Computed values

Crystal, Space group, Theory, Result, measured
cubic Ca4Ir7As6, Im-3m, DFT (r2SCAN), density 11.19 g cm⁻³; energy of cohesion 5.18 eV per atom; density of states at the Fermi energy 0.45 per eV per atom, -
rhombohedral KAcSn2O6, R32, DFT (r2SCAN), density 7.34 g cm⁻³; energy above the convex hull of competing phases -2 meV atom⁻¹; energy of cohesion 5.15 eV per atom, -
orthorhombic Ag3TeI, Pmn2_1, r2SCAN+rVV10, density 6.82 g cm⁻³; energy of cohesion 2.81 eV per atom, -
orthorhombic K3PtAu2, Cmcm, r2SCAN+rVV10, density 6.03 g cm⁻³; energy above the convex hull of competing phases 128 meV atom⁻¹; energy of cohesion 2.88 eV per atom; density of states at the Fermi energy 0.29 per eV per atom, -
monoclinic ThOBr2, P2_1/m, DFT (r2SCAN), density 6.16 g cm⁻³; energy above the convex hull of competing phases -38 meV atom⁻¹; energy of cohesion 5.72 eV per atom, -
V2O5, C2, DFT (r2SCAN), density 3.72 g cm⁻³; energy above the convex hull of competing phases 58 meV atom⁻¹; energy of cohesion 5.78 eV per atom, "V2O5 (Pmmn): density = 3.35 g/cm³ (298 K), cohesive energy = 5.56 eV per atom"
tetragonal TaO(AsO4), P4/n, DFT (r2SCAN), density 6.43 g cm⁻³; energy above the convex hull of competing phases 6 meV atom⁻¹; energy of cohesion 5.79 eV per atom, -
CaCr2Se4, P2/m, DFT (r2SCAN), density 4.77 g cm⁻³; energy above the convex hull of competing phases 32 meV atom⁻¹; energy of cohesion 3.97 eV per atom, -
ScGa2O3(BO3), P21/m, DFT (PBEsol), density 4.39 g cm⁻³, -
hexagonal V2AlB2, P-6m2, DFT (PBE), density 4.62 g cm⁻³; energy above the convex hull of competing phases 73 meV atom⁻¹; energy of cohesion 5.96 eV per atom; density of states at the Fermi energy 0.49 per eV per atom, -
K3H2(OH), Cm, rev-vdW-DF2, density 1.72 g cm⁻³, -
orthorhombic LiAuSe, Cmcm, r2SCAN+rVV10, density 7.21 g cm⁻³; energy above the convex hull of competing phases 96 meV atom⁻¹; energy of cohesion 3.36 eV per atom, -